Calculated properties

| crystal | space group | case | method | remark | result |
|---|---|---|---|---|---|
| CuAl2 | I4/mcm | Os migration by the vacancy mechanism, on Al's site, paired with a vacancy of Al | PBEsol on r2SCAN geometries | not checked against measurements; activation energies built on it missed their lab check | barrier to long-range 3D migration 1.11 eV; highest saddle-point energy for solute jumps, relative to the most stable solute–vacancy pair 1.11 eV |
| Ir | Fm-3m, cubic | vacancy-mediated Be diffusion, on Ir's site, paired with a vacancy of Ir | PBEsol on r2SCAN geometries | not checked against measurements | barrier to long-range 3D migration 1.90 eV; highest saddle-point energy for solute jumps, relative to the most stable solute–vacancy pair 0.30 eV; vacancy–solute binding energy, positive for attraction -0.12 eV |
| diffusion of the pair of substitutional W and a vacancy on Al sites in bulk L12 Al3Sc | - | - | r2SCAN | not checked against measurements | E_m 2.34 eV |
| diffusion of the interstitial N in bulk NiSi2 | - | - | r2SCAN | this method missed its lab check | E_m 0.41 eV |
| TaN | P-62m, hexagonal | vacancy-mediated Pt diffusion, on Ta's site, paired with a vacancy of Ta | optB86b-vdW on r2SCAN geometries | not checked against measurements; activation energies built on it missed their lab check | diffusion barrier along [001] 3.57 eV; upper limit on the migration energy for diffusion in all three dimensions 5.32 eV; highest saddle-point energy for solute jumps, relative to the most stable solute–vacancy pair 3.57 eV |
| TiB2 | P6/mmm | Ga migration by the interstitial mechanism | RPBE on r2SCAN geometries | not checked against measurements | barrier to migration parallel to the (001) plane 2.85 eV; barrier to long-range 3D migration 3.05 eV; energy cost of the true interstitial over the most stable form, where it replaces a host atom on its site 2.47 eV; migration barrier for purely interstitial diffusion, without occupying a host lattice site 0.38 eV |
| WSi2 | I4/mmm, tetragonal | vacancy-mediated K diffusion, on Si's site, paired with a vacancy of Si | r2SCAN | not checked against measurements; activation energies built on it missed their lab check | barrier to migration parallel to the (001) plane 1.55 eV; upper limit on the migration energy for diffusion in all three dimensions 2.45 eV; highest saddle-point energy for solute jumps, relative to the most stable solute–vacancy pair 0.30 eV |
| Ni2Al3 | P-3m1, trigonal | vacancy-mediated Sn diffusion, on Al's site, paired with a vacancy of Al | optB86b-vdW on r2SCAN geometries | not checked against measurements; an upper bound; activation energies built on it missed their lab check | barrier to migration parallel to the (001) plane 1.16 eV; upper limit on the migration energy for diffusion in all three dimensions 1.65 eV; highest saddle-point energy for solute jumps, relative to the most stable solute–vacancy pair 0.78 eV |
| Ni3Si | Pm-3m | Mn migration by the interstitial mechanism | RPBE on r2SCAN geometries | not checked against measurements | barrier to migration parallel to the (100) plane 0.76 eV; barrier to long-range 3D migration 1.23 eV; formation energy of the highest transition state for Mn migration, referenced to bulk Mn 4.04 eV; energy cost of the true interstitial over the most stable form, where it replaces a host atom on its site 0.66 eV; migration barrier for purely interstitial diffusion, without occupying a host lattice site 0.82 eV |
| TiSi2 | Cmcm, orthorhombic | Ti vacancy (Va_Ti) diffusion, self-diffusion, axes a < c < b | RPBE on r2SCAN geometries | not checked against measurements; an upper bound; activation energies built on it missed their lab check | barrier to migration parallel to the (010) plane 5.14 eV; upper limit on the migration energy for diffusion in all three dimensions 6.24 eV |